First-principles data

| compound | case | theory | remark | Bader charge of the attacked La [e] | Bader charge of the leaving O [e] |
|---|---|---|---|---|---|
| amorphous La2O3 | reaction La-O + CH3OH → La-OCH3 + H-O of one molecule with one La-O bond, at one 2.41 Å bond picked as typical, with the attacked La bonded to 6 O, and the leaving O to 4 La at angles of 95°, 98° and 110° to the bond, before the molecule comes | r2SCAN+rVV10 | a learned potential made the glass | 2.06 | -1.40 |